First-principles data

hybrid DFT (HSE06) predicts that the (V_Hf + Liᵢ) complex in monoclinic hafnium oxide has a metastable double acceptor level (1-/2-) above Ev of 2.04 eV and a metastable double acceptor level (1-/2-) below Ec of 3.65 eV.